* MgPtAl2 (space group Cmcm): DFT-r2SCAN average Bader volume per Mg atom 6.3 Å^3, average Bader volume per Pt atom 39.0 Å^3, average Bader volume per Al atom 11.7 Å^3
* tetragonal Ca2Au4Al3Ge (space group P-4m2): DFT-r2SCAN average Bader volume per Ca atom 14.3 Å^3, average Bader volume per Au atom 31.4 Å^3, average Bader volume per Al atom 9.2 Å^3, average Bader volume per Ge atom 19.6 Å^3
* ScMoMn (space group Imma): DFT-r2SCAN average Bader volume per Sc atom 11.6 Å^3, average Bader volume per Mo atom 22.2 Å^3, average Bader volume per Mn atom 17.0 Å^3
* trigonal Sr3Al2TiO8 (space group P-3m1): DFT-r2SCAN average Bader volume per Sr atom 16.3 Å^3, average Bader volume per Al atom 3.5 Å^3, average Bader volume per Ti atom 6.7 Å^3, average Bader volume per O atom 15.0 Å^3
* orthorhombic Sc3ZnO (space group Cmcm): DFT-r2SCAN average Bader volume per Sc atom 13.4 Å^3, average Bader volume per Zn atom 30.0 Å^3, average Bader volume per O atom 12.7 Å^3
* monoclinic Rb2Mg2O3 (space group P21/c): DFT-r2SCAN average Bader volume per Rb atom 22.7 Å^3, average Bader volume per Mg atom 5.4 Å^3, average Bader volume per O atom 18.7 Å^3
* trigonal SiPF (space group P3m1): r²SCAN+rVV10 average Bader volume per Si atom 6.8 Å^3, average Bader volume per P atom 31.4 Å^3, average Bader volume per F atom 18.7 Å^3
* tetragonal CdPa4O10 (space group I4/m): DFT-r2SCAN average Bader volume per Cd atom 13.7 Å^3, average Bader volume per Pa atom 15.6 Å^3, average Bader volume per O atom 12.3 Å^3
* monoclinic Ba8V7O22 (space group C2/m): r²SCAN+U average Bader volume per Ba atom 22.8 Å^3, average Bader volume per V atom 7.7 Å^3, average Bader volume per O atom 14.5 Å^3
* monoclinic Pd2PtAu2 (space group C2/m): DFT-r2SCAN average Bader volume per Pd atom 14.9 Å^3, average Bader volume per Pt atom 17.2 Å^3, average Bader volume per Au atom 16.9 Å^3
* Mn13Si2 (space group P-1): DFT-r2SCAN average Bader volume per Mn atom 12.6 Å^3, average Bader volume per Si atom 16.2 Å^3
* orthorhombic LiMg2AlS4 (space group Pmn21): DFT-r2SCAN average Bader volume per Li atom 3.7 Å^3, average Bader volume per Mg atom 6.3 Å^3, average Bader volume per Al atom 5.2 Å^3, average Bader volume per S atom 37.3 Å^3
* rhombohedral RbAl(SeO3)(SeO4) (space group R-3m): DFT-r2SCAN average Bader volume per Rb atom 26.7 Å^3, average Bader volume per Al atom 3.3 Å^3, average Bader volume per Se atom 11.1 Å^3, average Bader volume per O atom 15.9 Å^3
* monoclinic ScAg3Au (space group Cm): DFT-r2SCAN average Bader volume per Sc atom 10.9 Å^3, average Bader volume per Ag atom 18.5 Å^3, average Bader volume per Au atom 22.2 Å^3
* trigonal Sc3SeI4Cl3 (space group P3m1): r²SCAN+rVV10 average Bader volume per Sc atom 10.7 Å^3, average Bader volume per Se atom 36.8 Å^3, average Bader volume per I atom 45.0 Å^3, average Bader volume per Cl atom 33.1 Å^3
* tetragonal Fe2Rh (space group P4/mmm): DFT-r2SCAN average Bader volume per Fe atom 11.1 Å^3, average Bader volume per Rh atom 16.4 Å^3
* orthorhombic NbF5 (space group Pmc21): r²SCAN+rVV10 average Bader volume per Nb atom 8.8 Å^3, average Bader volume per F atom 15.7 Å^3
* monoclinic CaLa3Y2Se6 (space group C2/m): r²SCAN+rVV10 average Bader volume per Ca atom 13.4 Å^3, average Bader volume per La atom 23.7 Å^3, average Bader volume per Y atom 16.1 Å^3, average Bader volume per Se atom 32.7 Å^3
* trigonal Cs3Ag2CdBr9 (space group P-3m1): r²SCAN+rVV10 average Bader volume per Cs atom 37.5 Å^3, average Bader volume per Ag atom 17.0 Å^3, average Bader volume per Cd atom 16.5 Å^3, average Bader volume per Br atom 34.8 Å^3
* monoclinic Ba2HfTe4 (space group P21/m): r²SCAN+rVV10 average Bader volume per Ba atom 29.8 Å^3, average Bader volume per Hf atom 17.4 Å^3, average Bader volume per Te atom 50.1 Å^3
* hexagonal KMgP3O9 (space group P-6c2): DFT-r2SCAN average Bader volume per K atom 20.2 Å^3, average Bader volume per Mg atom 4.7 Å^3, average Bader volume per P atom 2.9 Å^3, average Bader volume per O atom 16.5 Å^3
* triclinic C12H12O3S (space group P-1): r²SCAN+rVV10 average Bader volume per C atom 9.6 Å^3, average Bader volume per H atom 6.1 Å^3, average Bader volume per O atom 16.4 Å^3, average Bader volume per S atom 27.2 Å^3
* Ti5Nb5Sn6 (space group Amm2): DFT-r2SCAN average Bader volume per Ti atom 12.0 Å^3, average Bader volume per Nb atom 19.1 Å^3, average Bader volume per Sn atom 25.1 Å^3
* triclinic BaCeAg2Br8 (space group P-1): r²SCAN+rVV10 average Bader volume per Ag atom 22.5 Å^3, average Bader volume per Ba atom 28.9 Å^3, average Bader volume per Ce atom 18.7 Å^3, average Bader volume per Br atom 37.1 Å^3
* orthorhombic NaGa(TeO3)2 (space group Pbca): DFT-r2SCAN average Bader volume per Na atom 8.8 Å^3, average Bader volume per Ga atom 7.0 Å^3, average Bader volume per Te atom 17.1 Å^3, average Bader volume per O atom 14.3 Å^3
* tetragonal ordered Hf2.5Ti0.5In2 (space group P4/mmm): DFT-r2SCAN average Bader volume per Hf atom 19.9 Å^3, average Bader volume per Ti atom 14.4 Å^3, average Bader volume per In atom 24.4 Å^3
* Ce2AgO2S2 (space group P-3m1): DFT-r2SCAN average Bader volume per Ag atom 29.9 Å^3, average Bader volume per Ce atom 17.5 Å^3, average Bader volume per O atom 13.9 Å^3, average Bader volume per S atom 28.9 Å^3
* hexagonal Y3Pt2Sn3 (space group P-62m): DFT-r2SCAN average Bader volume per Y atom 15.3 Å^3, average Bader volume per Pt atom 27.4 Å^3, average Bader volume per Sn atom 29.0 Å^3
* monoclinic C5H9BCl3CuNO3 (space group Cc): r²SCAN+rVV10 average Bader volume per Cl atom 28.9 Å^3
* SrCu(SO4)2 (space group P-1): r²SCAN+U average Bader volume per Sr atom 17.0 Å^3, average Bader volume per Cu atom 9.1 Å^3, average Bader volume per S atom 3.4 Å^3, average Bader volume per O atom 13.5 Å^3
* monoclinic Ca2PtSnO6 (space group P21/c): DFT-r2SCAN average Bader volume per Ca atom 11.3 Å^3, average Bader volume per Pt atom 12.5 Å^3, average Bader volume per Sn atom 9.8 Å^3, average Bader volume per O atom 12.5 Å^3
* rhombohedral SrCa2Pt7B2 (space group R-3m): DFT-r2SCAN average Bader volume per Sr atom 15.5 Å^3, average Bader volume per Ca atom 13.4 Å^3, average Bader volume per Pt atom 20.9 Å^3, average Bader volume per B atom 6.4 Å^3